DFT results

NaLaIn2Cl6 (R3) was studied in optB88-vdW, where its ΔE_f equals -2.08 eV/atom.

Within HSE06 hybrid DFT, LaCuPdIn (R3m) (remark: doubtful: it includes the strain energy of another functional's geometry) is found to have a ΔE_f of -0.64 eV/atom.